First-principles data

ScHfAg4 in P4/mmm by DFT-PBEsol → K$_{0}$ 121 GPa